{"formula": "a-In-Zn-O (cation ratio In:Zn = 1:5)", "case": "60 Zn atoms, no defects, quench #3", "xc": "r2SCAN", "remark": "not checked against measurements; a learned potential made the glass", "mean initial-state Zn 1s binding-energy shift (of the 53 bonded to 4 O, relative to the mean of all) [eV]": 0.00, "mean initial-state Zn 1s binding-energy shift (of the 6 bonded to 5 O, relative to the mean of all) [eV]": -0.15}
{"formula": "In-Ga-Zn oxide (amorphous, 10:1:1 metal atomic ratio)", "case": "6 Zn atoms, no defects, quench #7", "xc": "r2SCAN", "remark": "not checked against measurements; a learned potential made the glass", "mean initial-state Zn 1s binding-energy shift (of the 6 bonded to 4 O, relative to the mean of all) [eV]": 0.00}